Simulation summary

* Heusler MgNi₂Sb: r2SCAN+SOC calculated bandgap 0.0 eV
* SnGeHfO6 (P312): revPBE0 calculated bandgap 4.3 eV